Simulation summary

formula & space group & case & theory & remark & result \\
\hline
amorphous H12Si108 (a-Si:H, 10 at.% H) & - & reaction Si-Si + HCl → Si-Cl + H-Si of one molecule with one Si-Si bond, average of 3 typical bonds & r²SCAN+rVV10 & this method missed its lab check on reaction energies; a learned potential made the glass; some cells of the glass have a lower form; many such bonds gave no path; at some sites the attacked bond doesn't fully break & reaction energy (from the free gas and the empty glass, negative if favourable) 0.41 eV \\
bare Ir(111) & - & band of the bend of CH bonded to two C, Ir and Pt (mixed with the C-C stretch of CH bonded to two C and Pt; wag of CH2 bonded to C and Ir; the 4th highest in wavenumber of 5 such; one mode per cell) at the reacting site after the step Pt(MeCp)Me3 → C9H15Pt* + H* (Pt(MeCp)Me3 dissociates at a C-H bond of the ring's methyl), 1.0 nm² cell & rev-vdW-DF2 & such values missed their lab check in r2SCAN+rVV10; the product may have lower forms & harmonic wavenumber 997 cm-1 \\
gas-phase abstraction Co(EtCp)2 + H → Co(cyclo[C(CHCH3)CHCHCHCH])(EtCp) + H2 & - & - & PW6B95-D3(BJ)//ωB97X-D3(BJ) & the same calculation in ωB97M-V missed its lab check on transition metals' reaction enthalpies & reaction enthalpy at 298 K -72.1 kJ/mol \\
hydroxylated monoclinic HfO2(-111), with 2.3 terminal OH and 2.3 bridging OH per nm² & - & surface Hf atom (bonded to 7 O, and to N of the adsorbate; 1.9 Å below the adsorbate-free surface's top heavy atom) beside reacted W(NtBu)2(NMe2)2 (turned into C12H31N4OW (with OH from the slab, on Hf and O)), coverage 0.57 per nm² & r²SCAN ΔSCF on r²SCAN+rVV10 geometries & its lab check passed, but had no case like this; other products may be lower; less sure for a transition metal in a compound & core-level Hf 4f7/2 binding-energy shift (relative to the substrate's own line) 0.14 eV; initial-state part of the Hf 4f7/2 shift (relative to the substrate's own line) 0.23 eV; final-state (screening) part of the Hf 4f7/2 shift (relative to the substrate's own line) -0.09 eV \\
TiN (titanium(III) nitride) & #225 & type-B close-packed step edge with a triangular microfacet on the Ti-terminated (111) face, single-height unreconstructed steps separated by 11.2 Å terraces on (553), edge termination ranked second in stability by PBEsol at the centre of the chemical potential window, lowest coordination number 2 on Ti, 0.33 N atoms missing per period with respect to bulk and terraces, evaluated at the Ti site having 2 neighbours out to 2.53 Å & DFT (PBEsol) & - & outward displacement from the bulk site (normal to the vicinal surface) -0.23 Å; mean change in its bond lengths from the bulk -6.0 %; centre of its occupied d states (relative to the Fermi level) -2.00 eV \\
cleavage of the Ge–Si bond by aqueous HF2⁻ in the GeH2(SiH3)-SiH3 cluster model of SiGe & - & 4 additional explicit water molecules, 1 M etchant, direct pathway without adduct formation & ωB97M-V/SMD//B3LYP-D4 & this method missed its lab check; ωB97M-V's barriers for Ge and SiGe are far above those from measured etch rates & gas-phase electronic part of the Gibbs energy barrier at 25 °C 68.8 kJ/mol; continuum solvation part of the Gibbs energy barrier at 25 °C 45.4 kJ/mol; zero-point part of the Gibbs energy barrier at 25 °C -4.8 kJ/mol; thermal enthalpy part of the Gibbs energy barrier at 25 °C 3.1 kJ/mol; entropic (-TΔS) part of the Gibbs energy barrier at 25 °C 42.9 kJ/mol \\
amorphous indium gallium zinc oxide with an atomic ratio of In:Ga:Zn = 5:1:6 & - & O atom (bonded to 3 In and 2 Zn; 2.65 Å from the defect) at an O vacancy (charge +2; the missing O was bonded to 1 In, 1 Ga and 2 Zn; nearest metals Zn at 1.9 Å, Zn at 2.2 Å, Ga at 2.4 Å, In at 2.6 Å and Zn at 3.1 Å) & r2SCAN meta-GGA & such values missed their lab check; a learned potential made the glass & quadrupole coupling C_Q of ¹⁷O 3.43 MHz; field-gradient asymmetry η 0.46 \\
otherwise H-covered Si(110) & - & loss peak (mostly the Si-H stretch of SiH bonded to Ge and two Si) in the infrared difference spectrum (after less before, reacting groups only, field normal to the surface, 20 cm-1 line width) of the step BH3(g) → BH2* + H* (at two bonded surface atoms (bare Ge and bare Ge)), 1.3 nm² cell & r²SCAN+rVV10 & not checked against measurements; the product may have lower forms & infrared intensity lost (per cell, as that of one line of the same height) 10 km/mol \\